Computed values

An O atom (bonded to 2 In and 2 Zn; 2.71 Å from the defect) at an O vacancy (charge +2; the missing O was bonded to 1 In and 3 Zn; nearest metals In at 2.0 Å, Zn at 2.0 Å, Zn at 2.3 Å, Zn at 3.1 Å and Zn at 3.2 Å) in low-density a-InGaZnO$_4$ model with ρ = 4.75 g·cm⁻³ was studied in r2SCAN (remark: not checked against measurements; a learned potential made the glass; without the cell's charged background, about 0.2 eV higher per unit of positive charge; with the core hole its sign may differ), where its O 1s XPS binding energy shift (initial-state approximation) referenced to the mean of all O sites in the defect-free film equals 0.10 eV and its initial-state oxygen 1s core-electron binding energy minus that of the same atom without the defect equals 0.00 eV.